Calculated properties

Rb$_{2}$SnCdI$_{6}$ [P4/m]; DFT-PBE; harmonic average of the effective mass of holes over crystal directions 0.318 m_e
In$_{4}$AlGaN$_{6}$ [Pc], m/n superlattice, m = 2, n = 2; PBE+D3 (remark: doubtful: the gap is so narrow that the bands may be inverted); harmonic average of the effective mass of holes over crystal directions 0.103 m_e
SnGe3TeSe2S [Pm], 1 + 1 superlattice; DFT (LDA); harmonic average of the effective mass of holes over crystal directions 0.426 m_e
zinc blende GaN; DFT-PBEsol; harmonic average of the effective mass of holes over crystal directions 0.353 m_e [experiment: GaN (P63mc): hole mass 0.6 m_e (300 K)]
SrBaHfSnO6 [P4/mmm], 2 + 2 superlattice; DFT (LDA); harmonic average of the effective mass of holes over crystal directions 1.329 m_e
hexagonal La$_{2}$O$_{3}$; DFT-PBEsol (remark: doubtful); harmonic average of the effective mass of holes over crystal directions 1.560 m_e
Mg$_{2}$TlInH$_{6}$ [P4/mmm], m/n superlattice, m = 1, n = 1; DFT-r2SCAN (remark: doubtful: the gap is so narrow that the bands may be inverted); harmonic average of the effective mass of holes over crystal directions 0.256 m_e
CuAu-ordered AlGaN$_{2}$ [P$\bar{4}$m2], m/n superlattice, m = 1, n = 1; DFT-PBE; harmonic average of the effective mass of holes over crystal directions 0.501 m_e
Ta2ScLaO8 [Cm]; r2SCAN+D3(BJ)-ATM; harmonic average of the effective mass of holes over crystal directions 4.199 m_e
AsSI [Pnma]; DFT (LDA); harmonic average of the effective mass of holes over crystal directions 0.525 m_e
Al$_{2}$SbAs [P$\bar{4}$m2], m/n superlattice, m = 1, n = 1; DFT-PBEsol; harmonic average of the effective mass of holes over crystal directions 0.183 m_e; isotropic shear modulus μ (Hill approximation) 33.17 GPa; E$_{VRH}$ 84.37 GPa
ZrSnS$_{4}$ [P3m1]; DFT-r2SCAN; harmonic average of the effective mass of holes over crystal directions 0.813 m_e